Simulation summary

Within r2SCAN's bands with HSE06's correction to the gap (with spin-orbit coupling), monoclinic ordered ZnGeAs0.5P1.5 (C2) (temperature: 300, carriers: electrons, doping: 19) is found to have a calculated Eg^SOC of 1.77 eV. Within DFT-HSE06, NaLi2La7Fe2O16 (Cm) is found to have a calculated Eg^SOC of 3.24 eV. rhombohedral Cd1 Ga10 O16 (R3m) was studied in DFT-HSE06, where its calculated Eg^SOC equals 3.65 eV. Within DFT-HSE06, cubic ordered ZnTe0.125Se0.875 (F-43m) is found to have a calculated Eg^SOC of 1.87 eV, a calculated density of 5.23 g/cm^3 and an energy above the lowest-energy combination of other phases of 13 meV/atom. Within r2SCAN's bands with HSE06's correction to the gap (with spin-orbit coupling), chalcopyrite CuAlSe2 (I-42d) (temperature: 600, carriers: holes, doping: 19) is found to have a calculated Eg^SOC of 2.26 eV. In experiments on CuAlSe2 (I-42d), the band gap is 2.6 eV. tetragonal ordered BaZr0.125Ti0.875O3 (I4mm) was studied in r2SCANh, where its calculated Eg^SOC equals 3.11 eV, its calculated density equals 6.05 g/cm^3 and its energy above the lowest-energy combination of other phases equals 5 meV/atom. Within r2SCAN's bands with HSE06+D3's correction to the gap (with spin-orbit coupling), tetragonal magnesium germanium arsenide (I-42d) (temperature: 900, carriers: electrons, doping: 19) is found to have a calculated Eg^SOC of 1.73 eV.